{"compound": "CuInSn2", "space_group": "P4/mmm", "system": "(110) surface, 6.8 Å film", "method": "AM05", "surface energy per unit area [J/m²]": 0.40}
{"compound": "Ag1 Bi1 Sr2", "space_group": "Fm3̄m", "system": "(110)-oriented surface, 5.6 Å film", "method": "r²SCAN", "surface energy per unit area [J/m²]": 0.54}
{"compound": "Ca2 P3 Pd2 Pt2", "space_group": "I4̄m2", "system": "(100)-oriented surface, 6.1 Å film", "method": "r²SCAN", "remark": "doubtful: it includes the strain energy of another functional's geometry", "surface energy per unit area [J/m²]": 1.33}
{"compound": "Ga2 In2 P1 Sb3", "space_group": "P3m1", "system": "(112̄0)-oriented surface, 8.7 Å film", "method": "r²SCAN", "surface energy per unit area [J/m²]": 0.42}
{"compound": "CuInSn", "space_group": "F-43m", "system": "(110) surface, 8.9 Å film", "method": "GAM", "remark": "doubtful: it includes the strain energy of another functional's geometry", "surface energy per unit area [J/m²]": 0.36}
{"compound": "Pt1 Te1 Y2", "space_group": "R3m", "system": "(112̄0)-oriented surface, 12.4 Å film", "method": "HSEsol", "remark": "doubtful: it includes the strain energy of another functional's geometry", "surface energy per unit area [J/m²]": 1.08}
{"compound": "Co1 Ta5", "space_group": "C2/m", "system": "(100)-oriented surface, 4.8 Å film", "method": "PBEsol", "surface energy per unit area [J/m²]": 3.13}
{"compound": "Cu2 Sn1 Zr1", "space_group": "P6₃/mmc", "system": "(101̄0)-oriented surface, 11.1 Å film", "method": "HSE12s", "remark": "doubtful: it includes the strain energy of another functional's geometry", "surface energy per unit area [J/m²]": 1.79}
{"compound": "Cl1 O4 P1 U1", "space_group": "Cmcm", "system": "(001)-oriented surface, 3.5 Å film", "method": "SevenNet-l3i5 (machine-learned potential)", "surface energy per unit area [J/m²]": 0.64}
{"compound": "Mn2CoNi", "space_group": "I-4m2", "system": "(100) surface, 7.0 Å film", "method": "PET-OMat-S (machine-learned potential)", "surface energy per unit area [J/m²]": 2.45}
{"compound": "Li2 Se4 Sn1 Sr1", "space_group": "I4̄2m", "system": "(100)-oriented surface, 10.5 Å film", "method": "rev-vdW-DF2", "remark": "doubtful: it includes the strain energy of another functional's geometry", "surface energy per unit area [J/m²]": 0.47}
{"compound": "Mg1 S1 Se2 Zn2", "space_group": "P3m1", "system": "(112̄0)-oriented surface, 8.0 Å film", "method": "LDA", "remark": "doubtful: it includes the strain energy of another functional's geometry", "surface energy per unit area [J/m²]": 0.50}
{"compound": "Ga1 In1 Sc1 Zr1", "space_group": "P4mm", "system": "(110)-oriented surface, 4.3 Å film", "method": "r²SCAN", "surface energy per unit area [J/m²]": 1.22}
{"compound": "As1 Pt1 Sb1", "space_group": "P2₁3", "system": "(001)-oriented surface, 6.2 Å film", "method": "N12-SX", "remark": "doubtful: it includes the strain energy of another functional's geometry", "surface energy per unit area [J/m²]": 0.99}
{"compound": "Co2 Mo1 Pt1", "space_group": "I4̄m2", "system": "(100)-oriented surface, 3.7 Å film", "method": "MACE-MPA-0 (machine-learned potential)", "surface energy per unit area [J/m²]": 2.41}
{"compound": "Mo5 Nb4 Ti1", "space_group": "P4/mmm", "system": "(101)-oriented surface, 12.5 Å film", "method": "r²SCAN", "surface energy per unit area [J/m²]": 2.96}
{"compound": "Ga2 In1 P2 Sb1", "space_group": "Imm2", "system": "(010)-oriented surface, 8.2 Å film", "method": "r²SCAN", "surface energy per unit area [J/m²]": 0.65}
{"compound": "Ag1 Se5 Sn4", "space_group": "I4/m", "system": "(110)-oriented surface, 6.5 Å film", "method": "PET-OMAD-S (machine-learned potential)", "surface energy per unit area [J/m²]": 0.35}
{"compound": "B1 NpSb", "system": "(001)-oriented surface, 12.2 Å film", "method": "SevenNet-0 (machine-learned potential)", "surface energy per unit area [J/m²]": 0.60}
{"compound": "wurtzite LiBr", "system": "(101̄0)-oriented surface, 3.6 Å film", "method": "PET-OMAD-S (machine-learned potential)", "surface energy per unit area [J/m²]": 0.15}
{"compound": "Ga1 Na1 Si1", "space_group": "P6₃/mmc", "system": "(112̄0)-oriented surface, 6.1 Å film", "method": "HISS", "remark": "doubtful: it includes the strain energy of another functional's geometry", "surface energy per unit area [J/m²]": 1.03}
{"compound": "AuCu8", "space_group": "I4/mmm", "system": "(101) surface, 9.9 Å film", "method": "MS-B86bl", "remark": "doubtful: it includes the strain energy of another functional's geometry", "surface energy per unit area [J/m²]": 1.57}
{"compound": "BeHgS2", "space_group": "Pmn21", "system": "(100) surface, 7.4 Å film", "method": "r²SCAN+SOC", "remark": "doubtful: it includes the strain energy of another functional's geometry", "surface energy per unit area [J/m²]": 0.29}
{"compound": "As2 Pd8 Sn1", "space_group": "P1̄", "system": "(100)-oriented surface, 13.4 Å film", "method": "PET-MAD-S 1.6 (machine-learned potential)", "surface energy per unit area [J/m²]": 1.23}